Within rev-vdW-DF2, CH3CC adsorbed on Si-terminated NbSi2(10-12) (remark: this method missed its lab check) is found to have a formation energy (against CH4(g) and H2(g)) of 2.57 eV.

Within HSE06 (relaxed in HSE06), oxygen vacancy in amorphous indium–gallium oxide (In:Ga atomic ratio 1:2) (averaged over sites, E_F = CBM, ½O2 reference) (remark: a learned potential made the glass; not checked against measurements; some of its traps are shallow in r2SCAN, and may ionise in a larger cell) is found to have a formation energy (charge 0) of 3.60 eV.

Within HISS, the N_O defect in a-In-Ga-Zn-O with a cation ratio of In:Ga:Zn = 2:2:1 (O site, original bond lengths 1.91 Å (Zn) and 2.14, 2.18, 2.25 Å (In), Fermi energy at the CBM, relative to ½N2 and ½O2) (remark: a learned potential made the glass; not checked against measurements, and a related check on crystals missed; one site in one model) is found to have a formation energy (charge +1) of 6.61 eV and a formation energy (charge -1) of 4.40 eV.

O_i near the a-Al2O3/a-InGaZnO4 interface (0.5 Å from interface 1 in a-InGaZnO4, bonded to 1 O for q = +2 and to 2 Ga + 1 Zn for q = -2, E_F at the VBM of a-InGaZnO4, relative to O2 molecules) was studied in HISS (remark: one site in one model; includes a wider rearrangement of the stack; the defect moves or rebonds away from this site; not converged with the cell's size; not checked against measurements), where its formation energy (charge -2) equals 5.37 eV.

Within RPBE//rev-vdW-DF2, Co(NO) adsorbed on the Co/Si termination of CoSi(100) (remark: the same calculation in rev-vdW-DF2 missed its lab check) is found to have a formation energy (against Co(s), NH3(g), H2O(g) and H2(g)) of 2.60 eV.

F interstitial in amorphous In-Ga-Zn-O (In:Ga:Zn = 3:2:1) (site where it relaxes to a fluoride ion in the -1 charge state, F coordinated to In (2.05 Å) and Zn (2.12 Å), Fermi level at the CBM, relative to ½F2) was studied in HSE06 (remark: a learned potential made the glass; not checked against measurements; one site in one model), where its formation energy (charge -1) equals -2.63 eV.

Within rev-vdW-DF2, HCO adsorbed on Ni/Si-terminated NiSi(111) (remark: this method missed its lab check) is found to have a formation energy (against CH4(g), H2O(g) and H2(g)) of 0.62 eV.

SiH3SiHSiH3 adsorbed on the Co/Si termination of CoSi2(110) was studied in optB88-vdW//rev-vdW-DF2 (remark: the same calculation in rev-vdW-DF2 missed its lab check; an adsorbate has partly split; some starts fell apart, so it may be short-lived), where its formation energy (against SiH4(g) and H2(g)) equals -1.87 eV.

O interstitial in amorphous In-Ga-Zn-O (In:Ga:Zn = 2:1:2) (E_F = E_CBM, μ_O = ½E(O2), peroxide site, bond lengths at q = 0: O(1)–Zn 1.95 Å, O(1)–In 2.14 Å, O(2)–In 2.17 and 2.34 Å) was studied in HISS (remark: a learned potential made the glass; not checked against measurements, and a related check on crystals missed; one site in one model), where its formation energy (charge 0) equals 0.71 eV and its formation energy (charge -2) equals -1.08 eV.

Within RPBE//rev-vdW-DF2, adsorbed Ta(NH2)(HI)I4 on ε-TaN(10-11) (N termination) (remark: the same calculation in rev-vdW-DF2 missed its lab check; some starts fell apart, so it may be short-lived) is found to have a formation energy (against Ta(s), HI(g), NH3(g) and H2(g)) of -3.95 eV.

Within r2SCAN+rVV10//rev-vdW-DF2, cyclo-[CH(SiCl)CHCHCHCH] on Si-terminated Mo3Si(110) (remark: the same calculation in rev-vdW-DF2 missed its lab check) is found to have a formation energy (against HCl(g), SiH4(g), CH4(g) and H2(g)) of 4.26 eV.

Within HISS, an interstitial H2O (molecular or as 2 OH) in a-In-Ga-Zn-O with In:Ga:Zn = 1:4:1 (at a site beside a void where it rests at charge 0 as a whole molecule, with O bonded to In at 2.24 Å, Fermi level at the conduction band minimum, against water vapour) (remark: a learned potential made the glass; not checked against measurements, and a related check on crystals missed; without dispersion; one site in one model) is found to have a formation energy (charge 0) of -0.37 eV.

(O2)_i in amorphous In–Ga–Zn–O (In:Ga:Zn = 4:1:1) (at a void-edge site hosting molecular O2 (S = 1) at q = 0, neither O coordinated to a metal, E_F = E_C, O2 gas reference) was studied in HSE06 (remark: a learned potential made the glass; not checked against measurements, and a related check on crystals missed; without dispersion; one site in one model), where its formation energy (charge 0) equals 0.65 eV, its formation energy (charge -1) equals 0.10 eV and its formation energy (charge -2) equals 0.28 eV.

CH2NH2 on the Si/Ti-terminated C54 TiSi2(131) surface (a < b < c setting) was studied in rev-vdW-DF2 (remark: this method missed its lab check), where its formation energy (against CH4(g), NH3(g) and H2(g)) equals 0.03 eV.

Within r2SCAN+rVV10//rev-vdW-DF2, SiBr2I adsorbed on Si-terminated HfSi(210) (axes b < c < a) (remark: the same calculation in rev-vdW-DF2 missed its lab check) is found to have a formation energy (against HBr(g), SiH4(g), HI(g) and H2(g)) of -4.61 eV.

Within RPBE//rev-vdW-DF2, Ta(CH3NCH2) adsorbed on Si-terminated TaSi2(10-12) (remark: the same calculation in rev-vdW-DF2 missed its lab check) is found to have a formation energy (against Ta(s), CH4(g), NH3(g) and H2(g)) of 2.02 eV.